Computed values

Q: What does DFT-r2SCAN give for alpha-cesium tetraiodocadmate?
A: The VRH shear modulus G is 3.18 GPa, the Young's modulus E in the Hill approximation is 8.38 GPa, the Hill-averaged Poisson ratio is 0.317, the polycrystalline longitudinal sound velocity is 1.692 km s⁻¹ and the polycrystalline transverse sound velocity is 0.875 km s⁻¹.

Task: estimate the PET-OMAD-S (machine-learned potential) result for LaSc6GaN8 [C2/m].
Answer: VRH shear modulus G 106.0 GPa, Young's modulus E in the Hill approximation 266.1 GPa, Hill-averaged Poisson ratio 0.255, polycrystalline longitudinal sound velocity 7.906 km s⁻¹, polycrystalline transverse sound velocity 4.536 km s⁻¹ and Debye temperature from elastic wave velocities 657.2 K

Task: estimate the SevenNet-l3i5+D3(BJ) (machine-learned potential) result for Sc2PbZrO6 [R3].
Answer: VRH shear modulus G 55.57 GPa, Young's modulus E in the Hill approximation 146.9 GPa, elastic stiffness coefficient c11 245.5 GPa, elastic stiffness coefficient c12 127.5 GPa, elastic stiffness coefficient c13 86.53 GPa and elastic stiffness coefficient c33 175.3 GPa

Task: estimate the SevenNet-0+D3(BJ) (machine-learned potential) result for SrLi2S2 [I41/amd].
Answer: VRH shear modulus G 18.03 GPa, Young's modulus E in the Hill approximation 47.43 GPa, elastic stiffness coefficient c11 82.46 GPa, elastic stiffness coefficient c12 13.52 GPa, elastic stiffness coefficient c13 23.51 GPa and elastic stiffness coefficient c33 104.5 GPa

Q: What does PET-MAD-S 1.6 (machine-learned potential) give for PdAuCu3 [C2/c]?
A: The VRH shear modulus G is 48.09 GPa, the Young's modulus E in the Hill approximation is 129.6 GPa, the Hill-averaged Poisson ratio is 0.347, the polycrystalline longitudinal sound velocity is 4.103 km s⁻¹, the polycrystalline transverse sound velocity is 1.986 km s⁻¹ and the Debye temperature from elastic wave velocities is 279.4 K.

Task: estimate the DFT-r2SCAN result for SrCaNI [P-3m1].
Answer: VRH shear modulus G 31.22 GPa, Young's modulus E in the Hill approximation 77.63 GPa, E − E(R-3m) -0.75 meV atom⁻¹, Hill-averaged Poisson ratio 0.243 and polycrystalline longitudinal sound velocity 4.536 km s⁻¹

Q: What does DFT-PBEsol give for In2PSb [P3m1]?
A: The VRH shear modulus G is 22.84 GPa, the Young's modulus E in the Hill approximation is 59.66 GPa, the elastic stiffness coefficient c11 is 82.43 GPa, the elastic stiffness coefficient c12 is 39.38 GPa, the elastic stiffness coefficient c13 is 28.86 GPa and the elastic stiffness coefficient c33 is 102.8 GPa.

Q: What does PET-OMat-S (machine-learned potential) give for IrRh3 [Pm-3m]?
A: The VRH shear modulus G is 159.3 GPa, the Young's modulus E in the Hill approximation is 398.7 GPa, the elastic stiffness coefficient c11 is 430.5 GPa, the elastic stiffness coefficient c12 is 186.2 GPa, the elastic stiffness coefficient c44 is 190.2 GPa and the Hill-averaged Poisson ratio is 0.252.

Task: estimate the PET-OMat-S (machine-learned potential) result for MgCr3VSe8 [R3m].
Answer: VRH shear modulus G 21.05 GPa, Young's modulus E in the Hill approximation 55.09 GPa, elastic stiffness coefficient c11 81.64 GPa, elastic stiffness coefficient c12 38.41 GPa, elastic stiffness coefficient c13 28.07 GPa and elastic stiffness coefficient c33 80.52 GPa

Task: estimate the MACE-MPA-0 (machine-learned potential) result for Y2PtPd3 [R-3m].
Answer: VRH shear modulus G 47.72 GPa, Young's modulus E in the Hill approximation 127.2 GPa, elastic stiffness coefficient c11 192.5 GPa, elastic stiffness coefficient c12 97.77 GPa, elastic stiffness coefficient c13 87.15 GPa and elastic stiffness coefficient c33 216.8 GPa

Q: What does PET-MAD-S 1.6 (machine-learned potential) give for ScAl6GaN8 [P3m1]?
A: The VRH shear modulus G is 94.28 GPa, the Young's modulus E in the Hill approximation is 242.1 GPa, the elastic stiffness coefficient c11 is 348.9 GPa, the elastic stiffness coefficient c12 is 118.4 GPa, the elastic stiffness coefficient c13 is 101.5 GPa and the elastic stiffness coefficient c33 is 342.6 GPa.

Task: estimate the PET-OMat-S (machine-learned potential) result for Hf2PtNiSi4 [Pm].
Answer: VRH shear modulus G 52.26 GPa, Young's modulus E in the Hill approximation 140.7 GPa, Hill-averaged Poisson ratio 0.346, polycrystalline longitudinal sound velocity 4.716 km s⁻¹, polycrystalline transverse sound velocity 2.288 km s⁻¹ and Debye temperature from elastic wave velocities 310.1 K

Q: What does PET-OMat-S (machine-learned potential) give for Mg4CrSTe4 [I-4] (remark: doubtful: it relaxed to a cell whose proportions differ from the given one's by over 8%)?
A: The VRH shear modulus G is 8.05 GPa, the Young's modulus E in the Hill approximation is 22.55 GPa, the elastic stiffness coefficient c11 is 45.00 GPa, the elastic stiffness coefficient c12 is 33.69 GPa, the elastic stiffness coefficient c13 is 35.70 GPa and the elastic stiffness coefficient c33 is 43.01 GPa.

Q: What does PET-OMat-S (machine-learned potential) give for BeSc2SiN4 [I-42m]?
A: The VRH shear modulus G is 38.29 GPa, the Young's modulus E in the Hill approximation is 105.9 GPa, the elastic stiffness coefficient c11 is 196.4 GPa, the elastic stiffness coefficient c12 is 117.5 GPa, the elastic stiffness coefficient c13 is 135.2 GPa and the elastic stiffness coefficient c33 is 196.9 GPa.

Task: estimate the EAM (force field) result for Ni6Cu5Al [Immm].
Answer: VRH shear modulus G 60.77 GPa, Young's modulus E in the Hill approximation 156.8 GPa, Hill-averaged Poisson ratio 0.290, polycrystalline longitudinal sound velocity 4.971 km s⁻¹, polycrystalline transverse sound velocity 2.703 km s⁻¹ and Debye temperature from elastic wave velocities 396.7 K

Task: estimate the PET-OMat-S (machine-learned potential) result for Ir2RhAl4 [R-3m].
Answer: VRH shear modulus G 72.95 GPa, Young's modulus E in the Hill approximation 191.5 GPa, elastic stiffness coefficient c11 284.1 GPa, elastic stiffness coefficient c12 118.9 GPa, elastic stiffness coefficient c13 119.4 GPa and elastic stiffness coefficient c33 252.6 GPa

Task: estimate the DFT-PBEsol result for Sc5Co4In [P4/mmm].
Answer: VRH shear modulus G 46.86 GPa, Young's modulus E in the Hill approximation 122.9 GPa, elastic stiffness coefficient c11 182.9 GPa, elastic stiffness coefficient c12 50.82 GPa, elastic stiffness coefficient c13 93.76 GPa and elastic stiffness coefficient c33 135.6 GPa

Task: estimate the MACE-MPA-0 (machine-learned potential) result for TiCr2Ag9 [P4/mmm] (lattice fixed to that of TiCr2Pt9).
Answer: VRH shear modulus G 52.72 GPa, Young's modulus E in the Hill approximation 145.6 GPa, elastic stiffness coefficient c11 237.2 GPa, elastic stiffness coefficient c12 186.6 GPa, elastic stiffness coefficient c13 189.1 GPa and elastic stiffness coefficient c33 237.2 GPa

Q: What does MACE-MPA-0 (machine-learned potential) give for CaMnF6 [P312]?
A: The VRH shear modulus G is 22.86 GPa, the Young's modulus E in the Hill approximation is 58.61 GPa, the elastic stiffness coefficient c11 is 64.04 GPa, the elastic stiffness coefficient c12 is 28.99 GPa, the elastic stiffness coefficient c13 is 33.71 GPa and the elastic stiffness coefficient c33 is 87.86 GPa.

Q: What does SevenNet-0 (machine-learned potential) give for Mg2TaSe3 [P-3m1]?
A: The VRH shear modulus G is 32.15 GPa, the Young's modulus E in the Hill approximation is 87.51 GPa, the elastic stiffness coefficient c11 is 149.6 GPa, the elastic stiffness coefficient c12 is 83.62 GPa, the elastic stiffness coefficient c13 is 84.22 GPa and the elastic stiffness coefficient c33 is 140.9 GPa.

Q: What does PET-OMat-S (machine-learned potential) give for Li3NbS3Se [R3m]?
A: The VRH shear modulus G is 6.59 GPa, the Young's modulus E in the Hill approximation is 16.46 GPa, the elastic stiffness coefficient c11 is 18.91 GPa, the elastic stiffness coefficient c12 is 5.12 GPa, the elastic stiffness coefficient c13 is 8.75 GPa and the elastic stiffness coefficient c33 is 15.07 GPa.

Task: estimate the DFT (LDA) result for NiAl2 [Fm-3m] (lattice fixed to that of PdAl2) (remark: doubtful: differences from other cells or methods may come from unequal k-meshes, smearings or other settings).
Answer: VRH shear modulus G 43.65 GPa, Young's modulus E in the Hill approximation 107.3 GPa, elastic stiffness coefficient c11 124.7 GPa, elastic stiffness coefficient c12 36.51 GPa and elastic stiffness coefficient c44 43.34 GPa

Q: What does MACE-MPA-0 (machine-learned potential) give for YScOS2 [P4/nmm]?
A: The VRH shear modulus G is 40.41 GPa, the Young's modulus E in the Hill approximation is 104.5 GPa, the elastic stiffness coefficient c11 is 157.2 GPa, the elastic stiffness coefficient c12 is 54.79 GPa, the elastic stiffness coefficient c13 is 47.78 GPa and the elastic stiffness coefficient c33 is 145.5 GPa.

Q: What does SevenNet-0 (machine-learned potential) give for PtGe4 [P3121]?
A: The VRH shear modulus G is 14.68 GPa, the Young's modulus E in the Hill approximation is 41.63 GPa, the elastic stiffness coefficient c11 is 99.63 GPa, the elastic stiffness coefficient c12 is 73.26 GPa, the elastic stiffness coefficient c13 is 77.20 GPa and the elastic stiffness coefficient c33 is 107.3 GPa.

Q: What does MACE-MPA-0 (machine-learned potential) give for RuNi8 [I4/mmm]?
A: The VRH shear modulus G is 97.89 GPa, the Young's modulus E in the Hill approximation is 255.0 GPa, the elastic stiffness coefficient c11 is 369.4 GPa, the elastic stiffness coefficient c12 is 101.6 GPa, the elastic stiffness coefficient c13 is 173.9 GPa and the elastic stiffness coefficient c33 is 300.2 GPa.

Task: estimate the PET-MAD-S 1.6 (machine-learned potential) result for TaPt6Sn [P4/mmm].
Answer: VRH shear modulus G 68.04 GPa, Young's modulus E in the Hill approximation 181.3 GPa, elastic stiffness coefficient c11 273.4 GPa, elastic stiffness coefficient c12 140.7 GPa, elastic stiffness coefficient c13 134.4 GPa and elastic stiffness coefficient c33 256.5 GPa

Q: What does EAM (force field) give for Co10CuPd [Cm]?
A: The VRH shear modulus G is 59.80 GPa, the Young's modulus E in the Hill approximation is 161.4 GPa, the Hill-averaged Poisson ratio is 0.349, the polycrystalline longitudinal sound velocity is 5.323 km s⁻¹, the polycrystalline transverse sound velocity is 2.562 km s⁻¹ and the Debye temperature from elastic wave velocities is 379.5 K.

Task: estimate the SevenNet-0 (machine-learned potential) result for RbUF6 [R-3].
Answer: VRH shear modulus G 6.01 GPa, Young's modulus E in the Hill approximation 15.53 GPa, elastic stiffness coefficient c11 26.57 GPa, elastic stiffness coefficient c12 11.79 GPa, elastic stiffness coefficient c13 3.78 GPa and elastic stiffness coefficient c33 22.30 GPa

Q: What does SevenNet-0 (machine-learned potential) give for Ni5Cu3 [R-3m]?
A: The VRH shear modulus G is 62.96 GPa, the Young's modulus E in the Hill approximation is 169.4 GPa, the elastic stiffness coefficient c11 is 282.9 GPa, the elastic stiffness coefficient c12 is 142.4 GPa, the elastic stiffness coefficient c13 is 119.1 GPa and the elastic stiffness coefficient c33 is 317.1 GPa.

Q: What does Stillinger-Weber (force field) give for HgZn2S2Se [P3m1]?
A: The VRH shear modulus G is 25.89 GPa, the Young's modulus E in the Hill approximation is 69.81 GPa, the elastic stiffness coefficient c11 is 108.5 GPa, the elastic stiffness coefficient c12 is 56.91 GPa, the elastic stiffness coefficient c13 is 58.67 GPa and the elastic stiffness coefficient c33 is 126.3 GPa.

Q: What does PET-MAD-S 1.6 (machine-learned potential) give for AuCu5Sn6 [C2/m]?
A: The VRH shear modulus G is 27.78 GPa, the Young's modulus E in the Hill approximation is 75.05 GPa, the Hill-averaged Poisson ratio is 0.351, the polycrystalline longitudinal sound velocity is 3.717 km s⁻¹, the polycrystalline transverse sound velocity is 1.782 km s⁻¹ and the Debye temperature from elastic wave velocities is 222.0 K.

Q: What does PET-OMat-S (machine-learned potential) give for Fe2Co2In [R-3m]?
A: The VRH shear modulus G is 60.22 GPa, the Young's modulus E in the Hill approximation is 159.2 GPa, the elastic stiffness coefficient c11 is 264.9 GPa, the elastic stiffness coefficient c12 is 97.86 GPa, the elastic stiffness coefficient c13 is 94.69 GPa and the elastic stiffness coefficient c33 is 241.6 GPa.